Q: What does rev-vdW-DF2//r2SCAN+rVV10 give for the reaction Zr(OH)4* → Zr vacancy + Zr(OH)4(g) at a top Zr atom (originally bonded to 6 F; already out on the surface, 6.4 Å from its lattice site) on fluorinated m-ZrO₂(-111), F areal density 18.0 × 10¹⁴ cm⁻² (rebuilt surface structure, A_cell = 1.33 nm²) (remark: not checked against measurements; a state may be metastable; the surface has many rebuilt forms, and lower ones may exist; the surface is metastable, as it has a lower form)?
A: The energy cost of releasing the etch product from the surface into the gas phase is 3.29 eV.

Task: estimate the HSE06-D3(BJ)//r2SCAN+rVV10 result for the reaction Sr(CO)* + 2 F* → Sr vacancy + SrF2(CO)(g) at a top Sr atom (originally bonded to 7 F) on (111) surface of SrF₂ (simulation cell with a 1.29 nm² cross-section parallel to the surface) (remark: not checked against measurements).
Answer: energy cost of releasing the etch product from the surface into the gas phase 6.59 eV

Task: estimate the rev-vdW-DF2//r2SCAN+rVV10 result for the reaction Sc(C2H5)3* → Sc vacancy + Sc(C2H5)3(g) at a top Sc atom (originally bonded to 5 F) on fivefold site on the (100) surface of ScF₃ (simulation cell with a 1.62 nm² cross-section parallel to the surface) (remark: not checked against measurements; includes a rearrangement of the surface; the vacancy's form may be peculiar to r2SCAN+rVV10).
Answer: energy cost of releasing the etch product from the surface into the gas phase 4.29 eV